DFT results

wurtzite GaP (P63mc) by PBE+D3(BJ) (remark: doubtful: it includes the strain energy of another functional's geometry) => formation energy -0.43 eV per atom; vs observed: GaP (cubic, F-43m): formation enthalpy -102.5 kJ/mol (298 K)